Simulation summary

compound, symmetry, case, method, remark, result, lab value
WSiC₂, R3m, +2.25% axial strain in the [0001] direction, DFT-r2SCAN, -, density of electronic states g(E) within roughly 0.2 eV on either side of the Fermi level 0.393 states/eV per atom; Fermi velocity averaged over the Fermi surface 3.426 10⁵ m/s, -
AuGa₃, Amm2, -, DFT-PBEsol, -, density of electronic states g(E) within roughly 0.2 eV on either side of the Fermi level 0.356 states/eV per atom, -
RuMoSi₄, Cmme, -, DFT-PBE, -, formation enthalpy -0.4 eV per atom, -
TiMoC₂, R3̄m, in the unit cell of VMoC₂, r2SCAN+rVV10, -, density of electronic states g(E) within roughly 0.2 eV on either side of the Fermi level 0.289 states/eV per atom; Fermi velocity averaged over the Fermi surface 5.956 10⁵ m/s, -
Ga2AlSbN2As2, P3m1, -, r2SCAN+rVV10, -, density of electronic states g(E) within roughly 0.2 eV on either side of the Fermi level 0.192 states/eV per atom, -
Mg2Cd3SeTe4, Cm, on the lattice of Mg2Zn3SeTe4, mBJ, -, harmonic mean of the directional hole effective masses 0.433 m_0, -
ordered HgSe₀.₂₅S₀.₇₅, P4̄3m, -, r2SCAN+rVV10, -, volume 27 Å^3/atom, -
TiSi2O6, C2, -3% biaxial strain in the (001) plane, GLLB-SC, -, harmonic mean of the directional hole effective masses 2.828 m_0, -
TiWAl₂, P3m1, -, DFT-PBE, -, ρ_calc 7.300 g/cm3; mean nearest-neighbor separation 2.788 angstrom; a 2.868 angstrom; c-axis length 27.36 angstrom; average W-site bond length (12 nearest neighbors) 2.841 angstrom, -
HfZrNb2O8, P-4m2, +3% biaxial strain in the (001) plane, DFT-PBE, -, elastic strain energy 32.76 meV atom⁻¹; average in-plane stress (tensile positive) 15.50 GPa, -
NaMnBi, P4/nmm, -0.75% biaxial strain parallel to (110), DFT-r2SCAN, -, magnetic moment 0.0 μB/atom, -
CuPt-ordered In₀.₅Ga₀.₅As, R3m, +3.6% biaxial strain parallel to (0001), PBE0, "doubtful: the run may have ended in a false, metastable or unconverged electronic or spin state", calculated min. direct gap 1.014 eV, "In0.5Ga0.5As (alloy, F-43m): band gap 0.72 eV (polycrystal, 300 K, direct, n = 5e16 to 2.5e18 cm-3, photoconductivity)"